First-principles data

Calculations on the reaction O-Ta(NMe2)4* + H2S → O-Ta(NMe2)3(SH)* + HNMe2 (co-reactant's ligand exchange; following O-H* + Ta(NMe2)5 → O-Ta(NMe2)4* + HNMe2; the grafted Ta is bonded to one O of the surface) on SiO2(101) (α-cristobalite, 4.9 single silanols/nm²) (A_cell = 1.63 nm²) with r²SCAN+rVV10 (remark: this method missed its lab check on barriers; a lower path may exist) yield a ΔE‡ relative to the adsorbed reactants of 0.09 eV, an energy of the transition state with respect to the infinitely separated reactants of -0.34 eV, an activation barrier for the reverse reaction, starting from the adsorbed products of 0.97 eV and an overall barrier height including desorption, max(E_j − E_i) over all states i and later states j of 0.84 eV.
With rev-vdW-DF2//r²SCAN+rVV10, we obtain for the etch step I(g) → I (on its neighbour Ge), with the surface's Ge-Ge (the named bond) parted, which frees GeI3 (the first reaction of I• near the Ge-Ge back bond of (*Ge)GeI3) on Ge(111), with one H on each top Ge atom (1.25 nm² cell) (remark: r2SCAN+rVV10 missed its lab check on barriers; a barrierless path may exist; a lower path may exist; another bond may react more easily; semilocal DFT tends to lower or remove radicals' barriers) a reaction barrier with respect to the adsorbed reactant of 0.50 eV and a reverse activation energy of 1.14 eV.
With RPBE//r²SCAN+rVV10, we obtain for the reaction H2S(g) → SH* + H* (dissociative adsorption; SH goes to the Ga atom and H to the As atom) at two bonded surface atoms (bare Ga and bare As) on clean GaAs(110) (1.35 nm² cell) (remark: r2SCAN+rVV10 missed its lab check on barriers) an activation energy with respect to the adsorbed reactant of 0.95 eV, a TS energy vs. separated reactants of 0.71 eV and a reverse activation energy of 1.03 eV.
Calculations on the ligand transfer F* + SiHCl(CH3)2 → H* + SiFCl(CH3)2, which hands H to a top Zn atom (originally bonded to 5 F) on ZnF2(110) surface (1.65 nm² slab cell) with HSE06-D3(BJ)//r²SCAN+rVV10 (remark: r2SCAN+rVV10 missed its lab check on barriers; a lower path may exist; the barrier may be largely the molecule's release from another site) yield a reaction barrier with respect to the adsorbed reactant of 1.35 eV, an E_TS relative to the separated reactants of 0.29 eV and a reverse activation barrier relative to the adsorbed products of 1.43 eV.
Calculations on the etch step (*N)2(*NH)SiH + HF(g) + H2O(g) → (*N)2SiHF···*NH2 + H2O(g) (HF adding across the Si-N back bond (to *NH), with H2O as the proton's relay) on β-Si3N4(0001) with surface Si-H and NH densities of 6.0 and 6.0 nm⁻² (A_cell = 1.50 nm²) with rev-vdW-DF2//r²SCAN+rVV10 (remark: r2SCAN+rVV10 missed its lab check on barriers; a lower path may exist) yield a reaction barrier measured from the adsorbed initial state of 1.04 eV, an E_TS (relative to separated reactants) of 0.11 eV and an E_a,rev (from adsorbed products) of 0.41 eV.
Calculations on the reaction AsH* → As* + H* (decomposition of an adsorbed fragment; the group's H moves to a surface Si atom that is two bonds from its site) bridging the two atoms of one dimer (Si and Si) on otherwise clean Si0.5Ge0.5(001)-2×1 with its in-plane lattice constant fixed to that of Si (strain −2.0%) (in-plane supercell area 2.36 nm²) with HSE06-D3(BJ)//r²SCAN+rVV10 (remark: r2SCAN+rVV10 missed its lab check on barriers; one random arrangement of the alloy) yield an activation energy of 0.76 eV and a reverse activation energy of 0.74 eV.
With rev-vdW-DF2//r²SCAN+rVV10, we obtain for the reaction O-SnMe(NMe2)2* + H2O → O-SnMe(NMe2)(OH)* + HNMe2 (co-reactant's ligand exchange; following O-H* + SnMe(NMe2)3 → O-SnMe(NMe2)2* + HNMe2; the grafted Sn is bonded to one O of the surface) on hydroxylated bixbyite In2O3(111), with 3.4 bridging OH per nm² (1.78 nm² cell) (remark: r2SCAN+rVV10 missed its lab check on barriers; the barrier may be largely the molecule's release from another site) an activation energy with respect to the adsorbed reactant of 0.41 eV, a TS energy vs. separated reactants of -0.32 eV, an E_a,rev (from adsorbed products) of 0.37 eV and an energetic span δE, max(E_j − E_i) with state j after state i, desorption included of 0.43 eV.
With HSE06-D3(BJ)//r²SCAN+rVV10, we obtain for the reaction Ga(CH3)3(g) → Ga(CH3)2* + CH3* (dissociative adsorption; Ga(CH3)2 goes to the Sb atom and CH3 to the Ga atom) at two bonded surface atoms (bare Ga and bare Sb) on unpassivated clean GaSb(110) surface (in-plane supercell area 1.58 nm²) (remark: r2SCAN+rVV10 missed its lab check on barriers) an activation energy with respect to the adsorbed reactant of 0.24 eV, a TS energy vs. separated reactants of -0.82 eV, a reverse activation energy of 0.68 eV and an overall kinetic barrier (largest cumulative energy climb between any state and a later one) of 0.24 eV.
Calculations on the etch step (*Si)2SiBr2 + HCl(g) → (*Si)SiBr2Cl + *SiH (HCl breaking the Si-Si back bond; once the site has reacted with 1 Br2) on Si(100)-(2×1), with one Br on each dimer atom (1.18 nm² cell) with HSE06-D3(BJ)//r²SCAN+rVV10 (remark: r2SCAN+rVV10 missed its lab check on barriers; a barrierless path may exist; a lower path may exist; includes the strain of a crowded layer; one ligand starts as a bridge to another atom) yield a reaction barrier measured from the adsorbed initial state of 2.14 eV, an E_TS (relative to separated reactants) of 1.91 eV and a reverse activation energy of 1.67 eV.
With r²SCAN+rVV10, we obtain for the reaction Ge-Ge + H2S → Ge-SH + H-Ge of one molecule with one Ge-Ge bond in non-crystalline GeSe (attack on Ge bonded to 2 Se and 1 Ge at one representative 2.72 Å bond, displacing Ge bonded to 2 Se and 2 Ge at 114°, 115° and 127° to the breaking bond) (remark: barely checked against measurements; a learned potential made the glass; other bonds change too; probably about 0.2 eV too low, to judge by coupled cluster on molecules) an activation energy relative to the molecule's lowest-energy state next to the bond of 0.29 eV.
Calculations on the reaction OMe* → H2C=O* + H* (ligand's decomposition on a metal; following MeOH → OMe* + H) on Co(0001) clean surface (in-plane supercell area 0.84 nm²) with RPBE//r²SCAN+rVV10 yield an activation energy of 1.07 eV and a reverse activation energy of 0.35 eV.
With HSE06-D3(BJ)//r²SCAN+rVV10, we obtain for the reaction NH2* → NH* + H* (decomposition of an adsorbed fragment; the group's H moves to a surface C atom that is bonded to its site) at the two atoms of one dimer (C-NH2 and bare C) on 2×1-reconstructed diamond(001) surface, otherwise fully H-terminated (in-plane supercell area 1.01 nm²) (remark: r2SCAN+rVV10 missed its lab check on barriers) an energy barrier measured from the start of the path of 1.60 eV and a reverse activation energy of 1.84 eV.
With RPBE//r²SCAN+rVV10, we obtain for the ligand transfer F* + Si(CH3)3(NMe2) → NMe2* + SiF(CH3)3, which hands NMe2 to a top Al atom (originally bonded to 2 O and 2 F) on α-Al2O3(0001) slab with a fluorinated surface holding 10.2 F per nm² (1.37 nm² slab cell) (remark: r2SCAN+rVV10 missed its lab check on barriers; the starting site has a lower form) a reaction barrier with respect to the adsorbed reactant of 1.20 eV, an E_TS relative to the separated reactants of 1.40 eV, a reverse activation barrier relative to the adsorbed products of 0.24 eV and a highest overall barrier between any state and a later state, with the desorption step counted of 1.40 eV.
With RPBE//r²SCAN+rVV10, we obtain for the ligand transfer F* + AlCl3 → Cl* + AlFCl2, which hands Cl to a top In atom (originally bonded to 6 F) on InF3(01-12) (1.17 nm² cell) (remark: r2SCAN+rVV10 missed its lab check on barriers; a higher saddle may lie on the way; a lower path may exist) a reaction barrier with respect to the adsorbed reactant of 0.63 eV, an E_TS relative to the separated reactants of -0.48 eV and a reverse activation barrier relative to the adsorbed products of 0.18 eV.
Calculations on the ligand transfer O* + SO2Cl2 → O-SO2Cl* + Cl*, which hands Cl to a top Sc atom (originally bonded to 5 O) on bare bixbyite-type Sc2O3(111) (1.67 nm² slab cell) with r²SCAN+rVV10 (remark: not checked against measurements; the ligand ends on another atom) yield a reaction barrier with respect to the adsorbed reactant of 0.52 eV, an E_TS relative to the separated reactants of -0.40 eV, a reverse activation energy of 2.90 eV and an overall barrier height, max(E_j − E_i) for state j after state i of 0.52 eV.
With HSE06-D3(BJ)//r²SCAN+rVV10, we obtain for the etch step *TiF2 + HF(g) → *TiF2-F + H (on 1 O) (HF splitting its H-F bond) on fluorinated anatase TiO2(101) with terminal F at 5.2 per nm² and bridging F at 5.2 per nm² (A_cell = 1.16 nm²) (remark: not checked against measurements) a reaction barrier measured from the adsorbed initial state of 1.34 eV, an E_TS (relative to separated reactants) of 1.13 eV and a reverse activation energy of 0.43 eV.